Simulation summary

Calculations on SnZnCa [P63mc] with r2SCAN+rVV10 yield a bulk elastic modulus of 55 GPa.
With r²SCAN, we obtain for MoHfP [P-62m] a bulk elastic modulus of 216 GPa.
Calculations on IrOsCe [Imma] with r²SCAN yield a bulk elastic modulus of 212 GPa.
With GGA-PBE, we obtain for Heusler InPd2Lu a bulk elastic modulus of 110 GPa.
Calculations on Ta2CaCs2O7 [I4/mmm] with r2SCAN+rVV10 yield a bulk elastic modulus of 85 GPa.
Calculations on TeO3 [R-3] with r2SCAN+rVV10 yield a bulk elastic modulus of 57 GPa.
Calculations on ScNi2 [Fd-3m] with r²SCAN yield a bulk elastic modulus of 156 GPa.
With r²SCAN, we obtain for Ta2CaBa3O9 [P-3m1] a bulk elastic modulus of 136 GPa.